Calculated properties

Q: What does HISS give for a vacancy on the Si site with added H near the Si$_3$N$_4$/Si(001) interface (at a depth of 1.2 Å in the Si from interface 1) (remark: one site in one model; one charge is only metastable; the passivant doesn't stay bonded at the defect; includes a wider rearrangement of the stack; its rebonding leaves an atom further out short of a bond; its depth differs with its charge; the same calculation in HSE06 missed its lab check)?
A: The (+1/-1) charge transition level above the Si VBM is -0.19 eV and the (0/-1) charge transition level above the Si VBM is -0.76 eV.

Task: estimate the one-shot HSE06 on r2SCAN+rVV10 orbitals and geometries result for a slab model of the orthorhombic Pca21 Hf$_{0.5}$Zr$_{0.5}$O$_2$ (010) surface (free-standing, 6 cation layers) (polar axis along c, alternating Hf and Zr planes, 2 HF adsorbed per 27 Å² surface cell on each side) (remark: not checked against measurements; the bare film is only metastable).
Answer: binding energy per adsorbed HF relative to the pristine film (negative for favorable binding) -2.211 eV

Task: estimate the r2SCAN on HSE06 geometries result for a molybdenum substitutional on indium neighboring a gallium substitutional on indium (Mo$_\text{In}$–Ga$_\text{In}$) in bixbyite In$_2$O$_3$ (charge +2, spin 1/2, on the In site with 6 O at a mean 2.19 Å and the In site with 6 O at a mean 2.19 Å, about C1 symmetry, nucleus: In with 6 O at 2.15 to 2.35 Å, 3.36 Å from the atom with the most spin) (remark: the isotropic part lacks core polarization).
Answer: A$_{iso}$(¹¹⁵In) 87.4 MHz and ¹¹⁵In anisotropic HF coupling A$_{aniso}$ (A∥ = A$_{iso}$ + 2A_aniso) 0.81 MHz

Q: What does ωB97M-V/SMD//B3LYP-D4 give for H$_3$O⁺-mediated Sn–O bond hydrolysis in Sn(OH)$_3$–OSn(OH)$_3$ (SnO$_2$ cluster model) in aqueous solution (3 extra explicit H2O, [etchant] = 1 M, hydrolysis pathway) (remark: this method missed its lab check; the change with temperature is unreliable; the metal has fewer neighbors than in many solids, so may react far more easily than its film; the metal may hold too few waters; ωB97M-V's barriers on metals are below measured ones; forms with a further bridge, which can be much lower, were left out)?
A: The largest free energy barrier at 80 °C measured from the reactants or any preceding minimum is 50.1 kJ mol⁻¹, the log₁₀(k$_{TST}$/s⁻¹) per bond (80 °C, [etchant] = 1 M) is 5.5, the largest free energy barrier at 160 °C measured from the reactants or any preceding minimum is 52.1 kJ mol⁻¹ and the log₁₀(k$_{TST}$/s⁻¹) per bond (160 °C, [etchant] = 1 M) is 6.7.

Q: What does PBE0-D3(BJ) on r2SCAN+rVV10 geometries give for the reaction Si-N + HBr → Si-Br + H-N of one molecule with one Si-N bond in silicon-rich hydrogenated amorphous silicon nitride (SiN:H) with 13% H (modelled as Si52N56H16) (at one 1.82 Å bond picked as typical, with the attacked Si bonded to 3 N and 1 Si, and the leaving N to 3 Si at angles of 104° and 113° to the bond) (remark: the glass is a bond-switching model; the molecule falls apart with no barrier; the attacked bond doesn't fully break)?
A: The calculated supercell band gap at Γ in the product state is 4.03 eV.

Q: What does G0W0@ωB97X-D3(BJ)//ωB97X-D3(BJ) give for gaseous Si(OMe)3(OiPr) (name: isopropoxytrimethoxysilane)?
A: The binding energy of occupied level 1, counted from the highest, with levels of like energy grouped is 10.6 eV, the binding energy of occupied level 2, counted from the highest, with levels of like energy grouped is 10.9 eV, the binding energy of occupied level 3, counted from the highest, with levels of like energy grouped is 11.3 eV, the binding energy of occupied level 4, counted from the highest, with levels of like energy grouped is 11.6 eV, the binding energy of occupied level 5, counted from the highest, with levels of like energy grouped is 12.0 eV and the binding energy of occupied level 6, counted from the highest, with levels of like energy grouped is 12.3 eV.

Q: What does harmonic transition-state theory on rev-vdW-DF2 give for the dissociation of adsorbed cyclo[CH$_2$CH$_2$CHCHCH] into adsorbed cyclopentadiene and H on the Al-terminated (10$\bar{1}$1) surface of Ni$_2$Al$_3$ (remark: this method missed its lab check on barriers)?
A: The log10 of the forward rate coefficient in s⁻¹ at 200 °C is 2.7, the log10 of the forward rate coefficient in s⁻¹ at 300 °C is 4.5, the log10 of the forward rate coefficient in s⁻¹ at 400 °C is 5.9 and the log₁₀(k_−1/s⁻¹), reverse step, per site with θ = 1 for each reacting adsorbate, T = 300 °C is 3.3.

Task: estimate the RPBE//rev-vdW-DF2 result for CH$_3$ adsorbed on (110)-oriented NiAl with Al/Ni termination after predeposition of 22.4 Ni atoms/nm² (simulation cell of 0.94 nm² in the surface plane) (remark: the same calculation in rev-vdW-DF2 missed its lab check on clean surfaces; the surface itself rearranges; the program warned about an electronic state; the layer rearranges into a lower form than its reference).
Answer: adsorption energy, with more negative values meaning stronger binding -2.21 eV and ΔE$_{ads}$ relative to the clean surface (positive = weaker adsorption) -1.09 eV